Simulation summary

| crystal | symmetry | system | theory | remark | result |
|---|---|---|---|---|---|
| amorphous In-Ga-Zn oxide (In:Ga:Zn = 1:1:4) | - | O atom (bonded to 1 Ga and 2 Zn; 3.06 Å from the defect) at an O vacancy holding one H (charge -1; as H on metal; the missing O was bonded to 4 Zn; nearest metals Zn at 1.5 Å, Zn at 1.7 Å, In at 2.1 Å, Zn at 2.7 Å and Zn at 3.3 Å) | LAK on r2SCAN geometries | such values missed their lab check; a learned potential made the glass; it may ionize in a larger cell; metals trap two of the electrons, and in HSE06 such forms are almost never as stable as charge +1 | ¹⁷O quadrupolar coupling constant C_Q 4.72 MHz |
| La2Ir3Ge5 | Ibam, #72 | r2SCAN structure, axes c < a < b | r2SCAN + Boltzmann transport with a constant mean free path | not checked against measurements | orbital contribution to the transverse MR ratio (3-axis avg., B·λ = 100 T·nm) 5.8 %; orbital contribution to the transverse MR ratio (3-axis avg., B·λ = 1000 T·nm) 110 %; orbital magnetoresistance with field parallel to current (average of three axes, B times mean free path = 100 T nm) 2.5 %; orbital magnetoresistance with field parallel to current (average of three axes, B times mean free path = 1000 T nm) 30 % |
| ion-pair process e⁻ + CF3OCHF2 → [CHF2O]⁻ + [CF3]⁺ + e⁻ (gas phase) | - | parent molecule: difluoromethyl trifluoromethyl ether | PBE0-D3(BJ)//ωB97X-D3(BJ) | not checked against measurements | minimum energy thermochemically required for the reaction at 0 K 9.75 eV |
| a-Ta2O5 (4.7 OH/nm²) | - | reaction O-H* + Ru(EtCp)2 → O-Ru(EtCp)* + EtCpH (Ru(EtCp)2 = bis(ethylcyclopentadienyl)ruthenium) at a full inhibitor layer of aniline (bound by aniline + OH* → C6H6N* + H2O; 3.9 per nm²), less one molecule per cell,, 1.27 nm² cell | ωB97M-V//r2SCAN+rVV10 | not checked against measurements; one patch of a glass that a learned potential made; the slab has a lower form | reaction energy from the separated reactants to the adsorbed products 0.37 eV; reaction energy including product desorption, relative to the separated reactants 2.27 eV |